crystal & space group & method & remark & formation energy [eV/atom] \\
\hline
VYO$_{3}$ & Pm$\bar{3}$m, no. 221 & DFT (PBE) & not the ground state & -2.66 \\